Simulation summary

When the reaction CH3N(CH)CH* → CH3NCH* + CH* on Ni(111) is calculated with rev-vdW-DF2, the C-N distance in the transition state (breaking bond) is 1.86 Å, the magnitude of the transition state's imaginary frequency (rigid slab) is 440 cm-1, the net Bader charge on the adsorbate in the transition state is -0.57 e and the zero-point correction to the forward barrier is -0.06 eV.
We ran rev-vdW-DF2 on the surface reaction CHNH(ads) → CH(ads) + NH(ads) on Mo/N-terminated β-Mo2N(001) and found that its C-N distance in the transition state (breaking bond) is 1.90 Å, its magnitude of the transition state's imaginary frequency (rigid slab) is 441 cm-1, its net Bader charge on the adsorbate in the transition state is -1.23 e and its zero-point correction to the forward barrier is -0.10 eV.
When the reaction CH3NH* → CH3* + NH* on Si/Ti-terminated C54-TiSi2(131) (axes a < b < c) is calculated with rev-vdW-DF2, the C-N distance in the transition state (breaking bond) is 1.89 Å, the magnitude of the transition state's imaginary frequency (rigid slab) is 592 cm-1, the net Bader charge on the adsorbate in the transition state is -1.05 e and the zero-point correction to the forward barrier is -0.14 eV.
We ran rev-vdW-DF2 on scission of surface-bound CHNH into surface-bound CH and NH on Rh(111) and found that its C-N distance in the transition state (breaking bond) is 1.77 Å, its magnitude of the transition state's imaginary frequency (rigid slab) is 437 cm-1, its net Bader charge on the adsorbate in the transition state is -0.59 e and its zero-point correction to the forward barrier is -0.08 eV.
We ran rev-vdW-DF2 on *CH3NCH → *CH3N + *CH on the Al-terminated (110) facet of Al3Ta and found that its C-N distance in the transition state (breaking bond) is 2.05 Å, its magnitude of the transition state's imaginary frequency (rigid slab) is 365 cm-1, its net Bader charge on the adsorbate in the transition state is -2.36 e and its zero-point correction to the forward barrier is -0.10 eV.
We ran rev-vdW-DF2 on the reaction CH3N(C)CH3* → N(CH3)2* + C* on Al/Ni-terminated NiAl(110) and found that its C-N distance in the transition state (breaking bond) is 2.18 Å, its magnitude of the transition state's imaginary frequency (rigid slab) is 179 cm-1, its net Bader charge on the adsorbate in the transition state is -1.93 e and its zero-point correction to the forward barrier is -0.06 eV.
We ran rev-vdW-DF2 on the cleavage of one N atom from adsorbed CH3NC(CH3)N to form CH3CNCH3* and N* on the Sc/Si termination of ScSi(010) (axes chosen so that c < a < b) (remark: the program warned about an electronic state) and found that its C-N distance in the transition state (breaking bond) is 1.95 Å, its magnitude of the transition state's imaginary frequency (rigid slab) is 349 cm-1, its net Bader charge on the adsorbate in the transition state is -2.48 e and its zero-point correction to the forward barrier is -0.08 eV.
When breakdown of CHNH already adsorbed on Co/Si-terminated CoSi2(110) into CH* and NH* is calculated with rev-vdW-DF2, the C-N distance in the transition state (breaking bond) is 2.05 Å, the magnitude of the transition state's imaginary frequency (rigid slab) is 353 cm-1, the net Bader charge on the adsorbate in the transition state is -2.00 e and the zero-point correction to the forward barrier is -0.09 eV.
When scission of surface-bound CH3CH(C)NC(CH3)N into surface-bound CH3C(N)N and CH3CHC on Co(0001) is calculated with rev-vdW-DF2, the C-N distance in the transition state (breaking bond) is 2.04 Å, the magnitude of the transition state's imaginary frequency (rigid slab) is 351 cm-1, the net Bader charge on the adsorbate in the transition state is -1.52 e and the zero-point correction to the forward barrier is -0.11 eV.
When the HCN* → CH* + N* step on an Ru(0001) surface pre-dosed with 9.8 CH per nm² (supercell area of 1.02 nm²) is calculated with rev-vdW-DF2, the C-N distance in the transition state (breaking bond) is 1.88 Å, the magnitude of the transition state's imaginary frequency (rigid slab) is 490 cm-1, the net Bader charge on the adsorbate in the transition state is -0.96 e and the zero-point correction to the forward barrier is -0.05 eV.
We ran rev-vdW-DF2 on *CH2C(CH)N → *CH2CCH + *N on theta-CuAl2(001) (Al-terminated) and found that its C-N distance in the transition state (breaking bond) is 2.07 Å, its magnitude of the transition state's imaginary frequency (rigid slab) is 441 cm-1, its net Bader charge on the adsorbate in the transition state is -3.10 e and its zero-point correction to the forward barrier is -0.09 eV.
When the fragmentation of adsorbed CHNH2 into NH2 and CH adspecies on Si-terminated t-WSi2(112) is calculated with rev-vdW-DF2 (remark: the surface itself rearranges), the C-N distance in the transition state (breaking bond) is 1.98 Å, the magnitude of the transition state's imaginary frequency (rigid slab) is 452 cm-1, the net Bader charge on the adsorbate in the transition state is -1.67 e and the zero-point correction to the forward barrier is -0.06 eV.